First-principles data

1. amorphous In-Ga-Zn-O (In:Ga:Zn = 2:3:1), O atom (bonded to 3 Ga and 1 Zn at 1.94 to 2.11 Å), quenched sample no. 5, free of defects: LAK on r2SCAN geometries (remark: such values missed their lab check; a learned potential made the glass) ¹⁷O quadrupole coupling constant (C_Q) 1.60 MHz
2. the gas-phase ligand exchange Ir(Me-amd)(CO)2 + Si2H6 → IrH(CO)2 + CH3NC(CH3)N(CH3)SiH2SiH3, Me-amd: N,N'-dimethylacetamidinate: r2SCAN-D4//ωB97X-D3(BJ) (remark: not checked against measurements) relative enthalpy ΔH of the singlet TS in step 1 of 2 at 298 K (separated reactants as zero) 31.2 kJ/mol
3. Aurivillius-phase Ta2Bi2SrO9 (Cmc21), Ir_Ta: DFT-HSE06 distance between Ir and its nearest neighbor O in the -1 charge state 1.93 Å, off-centre displacement of the Ir atom at charge -1 0.09 Å, distance between Ir and its nearest neighbor O in the -2 charge state 2.01 Å, off-centre displacement of the Ir atom at charge -2 0.11 Å
4. slab model of the orthorhombic Pca21 ZrO2 (111) surface (free-standing, 6 cation layers), P ∥ c, 1×2 supercell of area 92 Å², 2 OH⁻/H⁺ adsorbate pairs on the +/− polar faces, 2 Al on Zr sites plus 1 V_O, dopants in the first cation layer at the − face: PBEsol on r2SCAN+rVV10 geometries (remark: not checked against measurements; includes a lasting rearrangement of the host; sensitive to the arrangement of H) ΔE_vac(doped) − ΔE_vac(undoped) with ΔE_vac taken as positive minus negative polar face -0.13 eV
5. GaN, (In_Ga–B_Ga) defect complex, q = +1, S = 1/2, approximately C1 symmetry: DFT-HSE06 spin population summed over all B atoms 0.00 electrons, spin population summed over all Ga atoms -0.01 electrons, spin population summed over all In atoms 0.00 electrons, spin population summed over all N atoms 1.01 electrons
6. hafnon (HfSiO4), La_Hf, total spin moment of 1 μB in the 0 charge state and 0 μB in the -1 charge state: DFT-HSE06 (0/−1) defect level above the top of the valence band 0.53 eV, (0/−1) defect level below the bottom of the conduction band 6.71 eV
7. Si dangling bond (backed by three Si) with added S near the interface of SiO2 on Si0.75Ge0.25(001) strained to Si, at a depth of 0.8 Å in the Si0.75Ge0.25 from interface 2: HISS (remark: one site in one model; the site was built around H, so may be tight; a lower structure may be missing; the passivant also bonds to other atoms; the defect moves or rebonds away from this site; a nearby site is lower; not checked against measurements) passivation reaction energy (negative if exothermic) exchanging atoms with orthorhombic S8 (Fermi level at mid-gap of Si0.75Ge0.25) -1.14 eV, passivation reaction energy (negative if exothermic) from H2S, releasing H2 (Fermi level at mid-gap of Si0.75Ge0.25) -0.64 eV
8. gaseous ZrCl(NH2), name: amidochlorozirconium: binary-encounter-Bethe (BEB) theory on G0W0 levels//ωB97X-D3(BJ) (remark: not checked against measurements; a ground state's spin is unsure) Maxwellian electron-impact ionization rate coefficient at T_e = 2 eV 1.3e-15 m³/s, Maxwellian electron-impact ionization rate coefficient at T_e = 3 eV 6.6e-15 m³/s, Maxwellian electron-impact ionization rate coefficient at T_e = 5 eV 2.9e-14 m³/s, Maxwellian electron-impact ionization rate coefficient at T_e = 10 eV 1.1e-13 m³/s
9. hydroxyl-terminated α-Al2O3(0001) (15.3 μ-OH/nm²), band of the Si-O stretch of O bonded to two Al and Si (mixed with the bend of OH bonded to two Al; skeletal bend at Si bonded to three C and O; one mode per cell) at the reacting site before the step O-SiMe3* + AlMe3 → O-AlMe2* + SiMe4 (earlier: SiMe3(NMe2) binds at O-H and loses NMe2 as HNMe2), lateral cell size 1.4 nm²: DFT-PBEsol average interatomic distance in the bonds that stretch 1.662 Å
10. o-Hf0.5Zr0.5O2 layer with TiN(111) contacts on both sides and a surplus of 5.6 O atoms per nm², N on O's site (4.0 Å into the orthorhombic Hf0.5Zr0.5O2 from the electrode's outer plane that the polarization points towards; nearest its centre are N at 0.0 Å, Hf at 2.0 Å and Zr at 2.1 Å) in a stack: PBEsol on r2SCAN geometries (remark: atoms' shifts narrowly missed their lab check; one small model of the interface; the oxide has a head-to-head domain wall) initial-state Hf 4f BE with the defect minus that without it, for one atom 2.0 Å from the defect center -0.31 eV, initial-state Zr 3d BE with the defect minus that without it, for one atom 2.1 Å from the defect center -0.22 eV, initial-state Hf 4f BE with the defect minus that without it, for one atom 2.1 Å from the defect center -0.27 eV, initial-state Zr 3d BE with the defect minus that without it, for one atom 2.4 Å from the defect center 0.02 eV, initial-state contribution to the defect-induced O 1s binding-energy shift ΔE_B of an individual atom 2.5 Å from the defect center (algebraically lower of 2 distinct shifts at that distance) -0.22 eV, defect-induced O 1s XPS binding energy shift in the initial-state approximation for the one atom of the higher-valued of 2 types located 2.5 Å from the center of the defect -0.08 eV
11. amorphous In-Ga-Zn-O (In:Ga:Zn = 1:4:1), O atom (of a hydroxyl; neighbours Ga at 1.94 Å (which has 4 O), Zn at 2.04 Å (4 O); H at 0.970 Å; 0.97 Å from the defect) at interstitial H (charge +1; as a hydroxyl; nearest metals Ga at 2.5 Å, Zn at 2.5 Å, In at 3.0 Å, Ga at 3.4 Å and In at 3.4 Å): r2SCAN with a full core hole (remark: such values missed their lab check; a learned potential made the glass) oxygen K-edge absorption threshold shift ΔE relative to the same atom in the absence of the defect 2.02 eV, O K-edge XAS spectral centroid relative to that of the same atom in the absence of the defect 0.95 eV
12. Si, (Ni_i–Sn_Si) defect complex, charge +1, spin 1/2, about Cs symmetry, nucleus: Si with 3 Si at 2.34 to 2.36 Å, 1 Ni at 2.38 Å and 1 Sn at 2.66 Å, 2.38 Å from the atom with the most spin, mean of 2 alike: PBEsol on HSE06 geometries (remark: sensitive to the k-mesh; the isotropic part lacks core polarization) ²⁹Si isotropic hyperfine coupling constant -1.88 MHz, ²⁹Si anisotropic hyperfine parameter b (with A∥ = a + 2b) -3.19 MHz
13. the aqueous cleavage of the Si-Si bond of Si(OH)-Si at a corner of a ten-atom cage cut from silicon and capped with H, as on a (111) face (a cluster model of silicon) by water (helped by NH3), 3 further explicit waters, etchant at 1 mol/L, direct path with no adduct: PBE0-D3(BJ)/SMD//B3LYP-D4 (remark: this method missed its lab check; the change with temperature is unreliable) log10 of the per-bond transition state theory rate in s⁻¹ at 80 °C in 1 M etchant 2.5
14. gaseous W(CH3O)2Cl3: ωB97M-V//ωB97X-D3(BJ) spin multiplicity of the ground state 2
15. gaseous HfCp2(OMe), name: bis(cyclopentadienyl)(methoxo)hafnium: binary-encounter-Bethe (BEB) theory on G0W0 levels//ωB97X-D3(BJ) (remark: not checked against measurements) peak total electron-impact ionisation cross-section 35.2 Å², electron energy at the ionization cross section maximum 70 eV
16. NH2NH adsorbed on C6H6-precovered Mo(321) with 1.2 C6H6 per nm², simulation cell of 1.67 nm² in the surface plane: r2SCAN+rVV10//rev-vdW-DF2 (remark: the same calculation in rev-vdW-DF2 missed its lab check on clean surfaces; the clean surface's cell may differ in width) adsorption energy difference from the bare surface (positive if weaker) 0.14 eV